First-principles data

Formula	Symmetry	Case	Theory	Result
Ge2SSe	P2_1/m, monoclinic	free-standing 2D crystal, 2 layers	rev-vdW-DF2	average distance from each atom to its closest neighbor 2.477 angstrom; vertical height h between the lowest and highest atoms 8.165 angstrom; average spacing between adjacent layers 5.489 angstrom
InAlP2	-	(11-20) film, about 8 Å thick ({110} on the underlying cubic axes), with N for the outermost P	DFT (PBE)	average distance from each atom to its closest neighbor 2.184 angstrom; vertical height h between the lowest and highest atoms 6.134 angstrom; nearest-neighbour separation between a substitutional atom and the host film 1.831 angstrom